Simulation summary

crystal  system  method  remark  stretched H–H distance of the dissociating bond in the transition state [Å]  ν_imag of the transition state (magnitude, slab frozen) [cm⁻¹]  q_Bader(ads) at the TS [e]  zero-point energy correction to the forward activation energy [eV]
surface step H2* → 2 H* over Al-terminated Al3Ta(110) carrying 2.9 I per nm²  surface cell area 1.4 nm²  rev-vdW-DF2  the saddle is mainly another motion than the bond's breaking  0.78  543  -0.10  0.03